DFT results

Formula & Space group & Case & Method & Remark & Result \\
\hline
Si2N2O (disilicon dinitride oxide) & Cmc21, #36 & oxygen–aluminum defect pair (O(N)–Al(Si)), charge-state-specific ground-state geometry & hybrid DFT (HSE06) & the supercell may bias an open shell's anisotropy; a charge isn't stable at this strain; not checked against measurements & E_form(ε_biax = +2%) − E_form(ε_biax = 0), (001) plane, q = +1, EF = EV -103 meV \\
a-Ga-Zn-O (cation ratio Ga:Zn = 1:2) & - & O atom (of a hydroxyl; neighbours Ga at 1.91 Å (which has 4 O), Zn at 1.96 Å (3 O), Zn at 2.18 Å (5 O); H at 1.008 Å; 1.01 Å from the defect) at an O vacancy holding two H (charge +2; as one H on metal and a hydroxyl; the missing O was bonded to 1 Ga and 3 Zn; nearest metals Zn at 1.7 Å, Zn at 2.0 Å, Zn at 2.9 Å, Ga at 3.0 Å and Zn at 3.1 Å) & r2SCAN ΔSCF & a learned potential made the glass; includes a lasting rearrangement of the glass; without the cell's charged background, about 0.2 eV higher per unit of positive charge & ΔBE(O 1s) relative to the O mean in the defect-free film 1.37 eV \\